{"compound": "a-HfO2 slab with 6.7 surface OH per nm²", "system": "reaction C4H9S* → C4H8 + S* + H* at a full inhibitor layer of butanethiol (bound by BuSH + OH* → C4H9S* + H2O; 3.3 per nm²), 1.19 nm² surface unit cell", "method": "transition-state theory on rev-vdW-DF2//r2SCAN+rVV10", "remark": "r2SCAN+rVV10 missed its lab check on layers' densities and losses; one patch of a glass that a learned potential made; with estimated vibrations", "base-10 logarithm of the forward rate constant in s⁻¹ at 250 °C": -5.4}
{"compound": "non-crystalline Si3N4 with 4.3 surface NH2 and 4.3 surface NH per square nanometer", "system": "reaction C7H5O2* + H* → C6H6 + CO2* at a full inhibitor layer of benzoic acid (bound by PhCOOH + NH2* → C7H5O2* + NH3; 4.3 per nm²), 1.16 nm² surface unit cell", "method": "transition-state theory on HSE06-D3(BJ)//r2SCAN+rVV10", "remark": "r2SCAN+rVV10 missed its lab check on layers' densities and losses; its edge-sharing tetrahedra may be unusually reactive; one patch of a glass that a learned potential made; the slab has a lower form; with estimated vibrations", "base-10 logarithm of the forward rate constant in s⁻¹ at 250 °C": -25.1}
{"compound": "amorphous WO3, OH coverage 4.1 nm⁻² (native WOx model)", "system": "reaction C2H5O* → C2H4O + H* at a full inhibitor layer of ethanol (bound by EtOH + OH* → C2H5O* + H2O; 3.4 per nm²), 1.46 nm² surface unit cell", "method": "transition-state theory on HSE06-D3(BJ)//r2SCAN+rVV10", "remark": "r2SCAN+rVV10 missed its lab check on layers' densities and losses; its electronic state is in doubt; may be too low, as electrons probably enter the slab's coarsely sampled conduction band; one patch of a glass that a learned potential made; with estimated vibrations", "base-10 logarithm of the forward rate constant in s⁻¹ at 250 °C": -9.1}
{"compound": "a-SiO2 slab with 4.1 surface OH per nm²", "system": "reaction C5H13O3Si* + H* → C5H14O3Si at a full inhibitor layer of trimethoxy(propyl)silane (bound by Si(nPr)(OMe)3 + H* → SiC5H13O2* + CH4O; 2.8 per nm²), 1.45 nm² surface unit cell", "method": "transition-state theory on ωB97M-V//r2SCAN+rVV10", "remark": "r2SCAN+rVV10 missed its lab check on layers' densities and losses; a higher saddle may lie on the way; one patch of a glass that a learned potential made; the slab has a lower form; with estimated vibrations", "base-10 logarithm of the forward rate constant in s⁻¹ at 250 °C": -22.9}
{"compound": "bare Cu(111)", "system": "reaction C2H3O2* → C2H3O* + O* at a full inhibitor layer of acetic acid (bound by AcOH → C2H3O2* + ½ H2; 6.7 per nm²), 1.48 nm² cell", "method": "transition-state theory on optB88-vdW//r2SCAN+rVV10", "remark": "r2SCAN+rVV10 missed its lab check on layers' densities and losses", "base-10 logarithm of the forward rate constant in s⁻¹ at 250 °C": -9.2}
{"compound": "pristine W(110)", "system": "reaction C2H5S* → C2H4 + SH* at a full inhibitor layer of diethyl sulfide (bound by Et2S → C2H5S* + C2H5*; 2.7 per nm²), 1.48 nm² surface unit cell", "method": "transition-state theory on optB88-vdW//r2SCAN+rVV10", "remark": "r2SCAN+rVV10 missed its lab check on layers' densities and losses; a higher saddle may lie on the way; with estimated vibrations", "base-10 logarithm of the forward rate constant in s⁻¹ at 250 °C": 0.6}
{"compound": "pristine TiN(100)", "system": "reaction CHO2* → CHO* + O* at a full inhibitor layer of HCOOH (bound by HCOOH → CHO2* + ½ H2; 5.6 per nm²), 1.78 nm² surface unit cell", "method": "transition-state theory on rev-vdW-DF2//r2SCAN+rVV10", "remark": "r2SCAN+rVV10 missed its lab check on layers' densities and losses; with estimated vibrations", "base-10 logarithm of the forward rate constant in s⁻¹ at 250 °C": -9.8}